HfTi$_3$N$_4$ in Cmmm, -1% biaxial strain in the (001) plane
functional: DFT-PBEsol
electronic DOS in a window of about ±0.2 eV centered on the Fermi energy: 0.404 states/eV per atom
energy relative to the unstrained structure: 3.887 meV/atom
mean in-plane stress (negative in compression): -6.136 GPa

PdNi2 in P-3m1
functional: DFT-PBEsol
a-axis lattice constant: 2.600 Å
lattice parameter c: 6.167 Å
ρ: 10.29 g/cm3
average nearest-neighbor distance: 2.478 Å
smallest first-neighbour distance of palladium: 2.600 Å
longest Pd–X distance (X = first-shell neighbor): 2.611 Å

Cd$_2$SeTe in P-4m2, +3% biaxial strain in the (001) plane
functional: Stillinger-Weber (force field)
energy relative to the unstrained structure: 12.16 meV/atom
mean in-plane stress (negative in compression): 2.056 GPa

TaNbW2 in Pm
functional: PET-OMAD-S (machine-learned potential)
relative energy vs. P2/m ordering: -2.844 meV/atom

Ge$_2$SbAsTe$_5$ in P3m1
functional: rev-vdW-DF2
a-axis lattice constant: 4.212 Å
lattice parameter c: 16.90 Å
ρ: 6.269 g/cm3
average nearest-neighbor distance: 2.957 Å
smallest first-neighbour distance of arsenic: 2.869 Å
longest As–X distance (X = first-shell neighbor): 3.047 Å

Cs$_2$SnI$_6$ in Fm-3m, -3% biaxial strain in the (001) plane, other dimensions held
functional: PET-MAD-S 1.6+D3(BJ) (machine-learned potential)
energy relative to the unstrained structure: 7.803 meV/atom
mean in-plane stress (negative in compression): -1.096 GPa

Ti$_3$CN$_2$ in C2/m
functional: r2SCAN+D3(BJ)
formation enthalpy: -1.7 eV per atom

Sn$_5$Ge$_{11}$ in Pmm2, -0.75% biaxial strain in the (010) plane
functional: DFT-PBEsol
volume per atom: 26 Å³/atom

SrAg$_2$Sn$_2$ in I4/mmm
functional: DFT-PBEsol
formation enthalpy: -0.4 eV per atom

HfCoSi in F-43m
functional: DFT-PBE
electronic DOS in a window of about ±0.2 eV centered on the Fermi energy: 1.386 states/eV per atom
⟨v$_F$⟩: 1.766 10⁵ m/s
spin polarization near E$_F$: -28.55 %
maximum local spin moment: 0.455 Bohr magnetons
free-carrier plasma energy averaged over all directions: 3.014 eV
direction-averaged ρλ: 12.13 10⁻¹⁶ Ω m²

CrWB$_2$ in Amm2
functional: MACE-MPA-0 (machine-learned potential)
formation enthalpy: -0.5 eV per atom

SiGe in Cm
functional: GFN1-xTB (tight binding)
calculated min. direct gap: 0.505 eV

WS2, sheet
functional: DFT-PBEsol
CBM depth below vacuum: 3.8 eV

SiO$_2$ in C2, +2% biaxial strain in the (001) plane
functional: CHGNet 0.3.0+D3(BJ) (machine-learned potential)
energy relative to the unstrained structure: 4.204 meV/atom
mean in-plane stress (negative in compression): 2.015 GPa

Li$_6$Se$_2$ClI in P4/mmm
functional: PBE+D3(BJ)
formation enthalpy: -1.3 eV per atom

Sr$_2$NCl in R-3m
functional: PBE+D4
calculated bandgap energy: 1.9 eV

CoBr$_2$, atomically thin sheet
functional: MS2
IP: 6.5 eV

HfO$_2$ in C2/m
functional: PBEsol+U
remark: doubtful
hole eff. mass (directional harmonic avg.): 4.410 m₀

Ti$_4$SSe$_7$ in Pm
functional: PBE+D3(BJ)
mean distance d$_{avg}$ of the 6 nearest atoms from the Ti site: 2.544 Å

SrVBO4 in Ccc2
functional: PBE+U
magnetization M: 0.3 μ_B/atom

ZrMoN$_2$ in P-3m1, +2% uniaxial strain along [1-100], other dimensions held
functional: DFT (LDA)
electronic DOS in a window of about ±0.2 eV centered on the Fermi energy: 0.338 states/eV per atom
⟨v$_F$⟩: 3.450 10⁵ m/s
energy relative to the unstrained structure: 6.425 meV/atom
σ$_{uniaxial}$ (tensile > 0): 9.455 GPa

Fe6Co2PtNi3 in Pm, +2.4% biaxial strain in the (001) plane, other dimensions held
functional: DFT-PBE
electronic DOS in a window of about ±0.4 eV centered on the Fermi energy: 0.963 states/eV per atom
spin polarization near E$_F$: -56.60 %
maximum local spin moment: 2.765 Bohr magnetons
mean in-plane stress (negative in compression): 8.766 GPa

LaBa$_2$NbO$_6$ in P4/mmm
functional: DFT-PBE
formation enthalpy: -2.8 eV per atom

InNbC2 in P63mc, -1.5% biaxial strain in the (0001) plane
functional: DFT-PBEsol
volume per atom: 15 Å³/atom

HfSn$_2$GeO$_8$ in Cmm2, -1.5% uniaxial strain along [100]
functional: MACE-MPA-0 (machine-learned potential)
energy relative to the unstrained structure: 2.564 meV/atom
σ$_{uniaxial}$ (tensile > 0): -4.662 GPa

TaNb$_2$HfC$_3$ in R3m
functional: r2SCAN+SOC
electronic DOS in a window of about ±0.2 eV centered on the Fermi energy: 0.471 states/eV per atom

LaSO in Cmce, -0.75% uniaxial strain along [100]
functional: DFT-PBEsol
minimum optical phonon frequency ω$_{min}$ at the Γ point (imaginary modes negative): 66.22 1/cm

SnSi$_6$C$_3$ in Cm
functional: DFT-PBEsol
smallest first-neighbour distance of carbon: 1.662 Å
longest C–X distance (X = first-shell neighbor): 1.928 Å

NaBr in P63/mmc, started as wurtzite
functional: DFT-r2SCAN
calculated bandgap energy: 4.7 eV
observed: NaBr (NaCl structure, Fm-3m): band gap = 7.5 eV

Fe$_3$CoB$_4$ in Pm, +3% uniaxial strain along [010], other dimensions held
functional: PET-OMat-S (machine-learned potential)
energy relative to the unstrained structure: 9.279 meV/atom
σ$_{uniaxial}$ (tensile > 0): 12.28 GPa

KBiNb2O6 in P4/mmm
functional: DFT-PBEsol
volume per atom: 13 Å³/atom

Cd5HgSe2Te4 in P3m1
functional: PET-MAD-S 1.6 (machine-learned potential)
bulk modulus: 40 GPa